{"formula": "cubic W2Zr", "sg": "Fd-3m", "xc": "r2SCAN", "intraband plasma frequency [eV]": 4.60, "Fermi-surface rms average of vF [×10⁵ m/s]": 6.23, "resistivity–mean free path product (ρλ) [×10⁻¹⁶ Ω m²]": 15.7}